Q: What does rev-vdW-DF2 give for the (10-10) surface of Sc4IrCu2Zn in R-3m, rhombohedral (6.6 Å film)?
A: The density of states within about 0.2 eV of the Fermi level is 0.799 states/eV per atom.

Task: estimate the LDA result for a neutral H interstitial in CsRbHgF6 in P3m1 (27-atom cell, from the pure elements) (remark: doubtful: it includes the strain energy of another functional's geometry).
Answer: formation energy -3.78 eV

Task: estimate the r²SCAN result for the (1 1 0) surface of RuRh2Co in P4/mmm, tetragonal (5.6 Å film) (remark: doubtful).
Answer: work function 4.81 eV

Q: What does r²SCAN give for Cu5Ge in Cmmm, orthorhombic?
A: The formation energy is 0.02 eV per atom.

Task: estimate the SCAN result for As substituting for O in Li2O in Pnma (1 in 16).
Answer: net spin moment of the cell 1 μB and largest spin moment on one atom 0.342 μB

Q: What does r²SCAN give for Pd6In5Sn3 in Cm, monoclinic?
A: The volume is 21.1 Å³ per atom.

Task: estimate the vdW-DF3-opt1 result for the (0 0 1) surface of Ru5PdGa6 in Immm, orthorhombic (19.1 Å film).
Answer: work function 4.98 eV

Q: What does GGA-PBEsol give for CoPt2Ni in R-3m, rhombohedral?
A: The elastic constant C12 is 180.0 GPa, the elastic constant C13 is 150.4 GPa, the elastic constant C33 is 434.2 GPa, the elastic constant C44 is 97.86 GPa, the largest spin moment on one atom is 1.919 μB and the Poisson's ratio (Hill average) is 0.301.

Q: What does r²SCAN give for the (1 1 0) surface of Co3Cu4 in Imm2, orthorhombic (10.1 Å film)?
A: The surface energy is 1.77 J/m².

Task: estimate the GGA-PBEsol result for a (110)-cut slab of BaPdTe (about 11 Å thick (on the ordered crystal's own axes), with Ca for the outermost Ba).
Answer: electron affinity 3.45 eV

Task: estimate the GGA-PBEsol result for a (0001)-cut slab of Cr2Mn (about 12 Å thick ({111} on the underlying cubic axes), with Mo for the outermost Cr).
Answer: mean distance to the nearest neighbour 2.398 Å, height between the outermost atoms 11.39 Å and distance from a replaced site to the nearest atom of the rest of the film 2.404 Å

Q: What does HSE give for neutral V_Cd (site 2 of 5) in Cd5ZnS4Se2 in Cm, monoclinic (24-atom cell) (remark: doubtful)?
A: The net spin moment of the cell is 2 μB.

Task: estimate the GGA-PBEsol result for P substituting for Al in ScAlO3 perovskite in Pnma (1 in 8).
Answer: computed gap between filled and empty levels 2.103 eV

Q: What does N12 give for Co3Cu2Al2 in R3m, rhombohedral (remark: doubtful: it includes the strain energy of another functional's geometry)?
A: The formation energy is 0.07 eV per atom.

Task: estimate the GGA-PBEsol result for neutral Ti_Co in TiCoSn in P6_3/mmc, hexagonal (36-atom cell, from the pure elements) (remark: doubtful).
Answer: formation energy 0.48 eV

Q: What does r2SCAN+rVV10 give for the (1 1 0) surface of Cu2O in Cmcm, orthorhombic (13.1 Å film)?
A: The computed band gap is 0.56 eV.
Experiment gives bulk Cu2O (Pn-3m) a band gap of 2.17 eV (300 K, direct).